Within LAK, Ga substituting for Zn in BeZnS2 [I-42d] (1 in 8) (remark: doubtful: it includes the strain energy of another functional's geometry) is found to have a substitution energy E_sub of 2.17 eV. Within HSEsol, CaCl2 [P42/mnm] is found to have a calculated direct band gap of 6.697 eV. Experimentally, CaCl2 (Pnnm) has a band gap of 10.5 eV (single crystal, XPS and quantum yield). Aluminum substituting for scandium in YSc2N3 [P-3m1] (1 out of 8) was studied in vdW-DF (remark: doubtful: it includes the strain energy of another functional's geometry), where its substitution energy E_sub equals 2.65 eV. Within r2SCAN+rVV10, a sheet of SnGeSe2 [P21/c] (1 layer) is found to have a calculated direct band gap of 1.667 eV. The (1 1 0) surface plane of Ag2GeS2Se [Cmc21] (film 18.0 angstroms in thickness) was studied in r²SCAN, where its ionisation energy equals 5.84 eV. TiMoS2SeTe [Pm] was studied in r2SCAN+D3(BJ), where its cell length a equals 5.907 Å, its unit-cell parameter b equals 3.358 Å, its c equals 6.656 Å, its density ρ equals 5.477 g cm⁻³, its ⟨dNN⟩ equals 2.478 Å and its average bond length from Mo to its 6 closest atoms equals 2.549 Å. Within rVV10, the (1 1 1) surface plane of fluorite-type NpH2 (film 14.8 angstroms in thickness) (remark: not the ground state) is found to have a net magnetization of 1.30 μB per atom. Ti5Ta3C4 [R3m] was studied in r²SCAN, where its DOS within ~0.4 eV of EF equals 0.605 states/eV per atom. Within r²SCAN, a neutral C interstitial in LuFe4Al8 [I4/mmm] (26-atom cell) is found to have a DOS within ~0.4 eV of EF of 0.439 states/eV per atom, a spin polarization near EF of -30.55 %, a net μ_spin per cell of 11.5 Bohr magnetons and a largest single-site spin moment (m_max) of 1.892 Bohr magnetons. Manganese substituting for titanium in Ti2TaNbCo12 [P4/mmm] (1 out of 4) was studied in r²SCAN, where its DOS within ~0.4 eV of EF equals 0.960 states/eV per atom. Niobium substituting for tantalum in TaCoSi [F-43m] (1 out of 8) was studied in r²SCAN, where its calculated largest gap near EF equals 1.441 eV and its calculated occupied-unoccupied gap equals 1.441 eV. SrY2O4 [Cmcm] was studied in r²SCAN, where its formation enthalpy equals -3.65 eV atom⁻¹.